| compound | symmetry | method | result |
|---|---|---|---|
| PuSeF | P21/m, #11 | r2SCAN | electrons per atom (filled shells, F 2p) 5.5; band centre from the valence band top (filled shells, F 2p) -6.64 eV |
| Sn2Te3 | P-1 | HSE06 | calculated least direct gap 0.69 eV; calculated band gap with spin-orbit coupling 0.34 eV; calculated least direct gap with spin-orbit coupling 0.64 eV |
| C10H13Cl3S2Se | P-1 | r2SCAN+rVV10 | electron effective mass 29.00 m_e |
| C10H14N2NiO6 | P21, #4 | r2SCAN+rVV10 | shear modulus 11.6 GPa; Young's modulus 29.6 GPa; Poisson ratio 0.28; density 1.66 g/cm³; hydrostatic bulk modulus 20.3 GPa; universal anisotropy index 3.1 |